[r2SCAN meta-GGA] La₆CuAuAl₆Si₄ [P6̄2m, hexagonal]: ΔEf = -0.6 eV/atom
[HSE06 hybrid DFT] In₄Ga₃N₆Sb [R3m, rhombohedral] (remark: doubtful: it includes the strain energy of another functional's geometry): ΔEf = 0.0 eV/atom
[r2SCAN meta-GGA] HfV₂NiSi₂ [R3̄m, rhombohedral]: ΔEf = -0.1 eV/atom
[GAM] ordered MgP₀.₅Sb₁.₅ [Cmc2₁, orthorhombic]: ΔEf = 0.3 eV/atom
[SCAN+rVV10] CaMgPb₂P₄ [Aem2, orthorhombic] (remark: doubtful: it includes the strain energy of another functional's geometry): ΔEf = -0.2 eV/atom
[MACE-MPA-0 (machine-learned potential)] V₃WFe₂ [P4/mmm, tetragonal]: ΔEf = -0.1 eV/atom
[r2SCAN meta-GGA] Fe2Pt5Ni2Si [P4/mmm] (remark: doubtful: it includes the strain energy of another functional's geometry): ΔEf = -0.2 eV/atom
[DFT (PBEsol)] CsGaSe₂ [C2/c, monoclinic]: ΔEf = -1.0 eV/atom